First-principles data

Calculations on TiMnLa₂O₆ (P4/mmm, No. 123) with CHGNet 0.3.0 (machine-learned potential) yield a volume of 13 Å3/atom.
Calculations on ordered Ge₀.₂₅Si₀.₇₅O₂ (C2/m, No. 12) with PBEsol yield a minimum first-shell distance around O of 1.764 Å and a maximum first-shell bond length around oxygen of 1.898 Å.